DFT results

formula & case & method & remark & result \\
\hline
Ge(100)-2×1 covered by OH and H (one each per dimer), same-side OH arrangement along the dimer row & reaction O-H* + AlCl3 → O-AlCl2* + HCl (first ligand exchange), slab model with a 1.28 nm² lateral cell & HSE06-D3(BJ)//r2SCAN+rVV10 & not checked against measurements & ΔE$_{ads}$ before reaction (negative if bound) -2.43 eV; reaction energy with both reactants and products at infinite separation -1.29 eV; energy of the adsorbed products relative to the separated reactants, before desorption -1.54 eV; E$_{des}$ (product) 0.25 eV \\
gaseous FeO(OH) & name: hydroxooxoiron & PBE0-D3(BJ)//ωB97X-D3(BJ) & not checked against measurements; the double hybrid and the other functionals disagree; a ground state's spin is unsure & adiabatic ionization potential 9.67 eV \\
underdense amorphous InGaZnO$_{4}$ of density 5.53 g/cm³ & Ga atom (bonded to 4 O; 2.60 Å from the defect) at an O vacancy (charge 0; the missing O was bonded to 1 In, 1 Ga and 1 Zn; nearest metals Zn at 2.2 Å, In at 2.2 Å, Ga at 2.6 Å, Zn at 3.2 Å and Zn at 3.3 Å) & HSE06 on r2SCAN geometries & such values missed their lab check; a learned potential made the glass; it may ionize in a larger cell & C_Q(⁷¹Ga) 20.3 MHz \\
zinc-blende Si$_{0.5}$Ge$_{0.5}$ & (C$_{\mathrm{Si}}$–V$_{\mathrm{Si}}$) defect complex, chemically ordered alloy, total spin moment of 1 μ_B in the -1 charge state and 0 μ_B in the -2 charge state & HSE06 hybrid DFT & the spin is unsure; the same atoms are lower as another defect; a lower electronic state was found; such barriers missed their lab check, and real ones can be far lower & classical barrier for electron capture at charge state -1 (configuration-coordinate diagram) 0.09 eV; electron capture barrier from Marcus theory (initial charge state -1) 0.11 eV; non-radiative hole-capture barrier by Marcus theory, starting from charge state -2 0.67 eV \\